First-principles data

With HSE06, we obtain for Ga2AlTe3 (gallium aluminum telluride) (space group No. 12) (wavelength: 405) a refractive index n at 405 nm from the HSE06 band structure of 3.70 and a birefringence at 405 nm from the HSE06 band structure of 0.416.